francium copper fluoride Fr2CuF6 [Fm-3m, No. 225] by rVV10+U -> spin polarization near the Fermi level 33.39 %, highest spin magnetic moment among all atomic sites 0.725 Bohr magnetons
Ga8Te4Se3S [P1, No. 1], Se-site I (ISe) (site 2 of 3), site fraction 1/6 by HSE06+D3(BJ) (remark: doubtful: it includes the strain energy of another functional's geometry) -> energy of substitution 1.48 eV
Ir2Rh7 intermetallic [P-31m, No. 162] by DFT-HSE06 -> density of states N(E) averaged over approximately EF ± 0.4 eV 0.892 states/eV per atom
titanium rhodium arsenide TiRhAs [F-43m, No. 216], (110)-oriented surface, thickness t = 8.2 Å by DFT-r2SCAN -> valence band maximum below the vacuum level 4.18 eV
Sc4FeCo3 intermetallic, (100) thin film, thickness ≈ 9 Å, indexed as {110} in the underlying cubic cell, Ni substituted for the outermost Co by DFT-PBEsol -> work function φ 3.91 eV
α-Sn, Ti on a lattice site (TiSn), site fraction 1/32 by DFT-HSE06 -> energy of substitution 1.80 eV
silver cadmium bismuth oxide Ag3Cd2BiO6 [C2/m, No. 12], (010)-oriented surface, thickness t = 15.2 Å by WC -> density of states N(E) averaged over approximately EF ± 0.2 eV 0.266 states/eV per atom
lithium mercury indium selenide Li3Hg2In3Se8 [P-4, No. 81] by DFT-r2SCAN -> calculated band gap 1.32 eV